Computed values

Within r²SCAN, Y4Te3Se3S (space group C2) is found to have a formation energy per atom of -1.9 eV per atom.
Within GGA-PBEsol, AuCuInGaTe3Se (space group P1, No. 1) is found to have a formation energy per atom of -0.2 eV per atom.
Within r²SCAN, BaSr2In3Sn3H3 (space group R3) is found to have a formation energy per atom of -0.5 eV per atom.
CdZn2S2Se (space group Imm2, No. 44) was studied in PET-OMat-S (machine-learned potential), where its formation energy per atom equals -0.7 eV per atom.